Computed values

rVV10 gives Nb2PdS6 [C2/m] (uniaxially strained by -1% along [010]) a volume of 19.8 Å³ per atom.
MACE-MPA-0 (machine-learned potential) predicts that Eu2Cs2PAs [P4mm] has a volume of 38.5 Å³ per atom.